Crystal & System & Theory & Remark & Result \\
\hline
gaseous Co(OH)2 & name: dihydroxocobalt & CCSD(T)//ωB97X-D3(BJ) & not checked against measurements & vertical ionization energy 9.82 eV; adiabatic ionization energy 9.39 eV \\
gaseous GeCl2I2 & name: dichlorodiiodogermane & B2GP-PLYP-D3(BJ)//ωB97X-D3(BJ) & - & vertical ionization energy 9.74 eV \\
gaseous MoCl2I & name: dichloroiodomolybdenum & r²SCAN-D4//ωB97X-D3(BJ) & not checked against measurements & vertical ionization energy 8.53 eV; adiabatic ionization energy 8.48 eV; adiabatic electron affinity 2.48 eV \\
gaseous Zr(SiMe3)Cl3 & name: trichloro(trimethylsilyl)zirconium & ωB97M-V//ωB97X-D3(BJ) & not checked against measurements & vertical ionization energy 8.55 eV; adiabatic ionization energy 7.90 eV; vertical electron affinity 1.11 eV; adiabatic electron affinity 1.62 eV; anion vertical detachment energy 2.04 eV \\